First-principles data

PBEsol gives Si: silicon with 2 C, 1 Ge and 1 H added, and 1 Si removed, in charge state −1, structure 280b13 an energy from the start of -0.51 eV.